Calculated properties

Ru(CH2)Cp(CO)2 adsorbed on Ru(0001) by rev-vdW-DF2 (remark: some starts fell apart, so it may be short-lived) → shortest Ru-Ru bond length at the adsorbate/surface interface 2.72 Å, minimum bond length from adsorbed-species carbon to surface ruthenium 2.06 Å, minimum bond length from adsorbed-species hydrogen to surface ruthenium 1.88 Å, minimum bond length from adsorbed-species oxygen to surface ruthenium 2.15 Å, maximum Ru-C bond length within the adsorbate 2.27 Å, intra-adsorbate C–H bond length 1.17 Å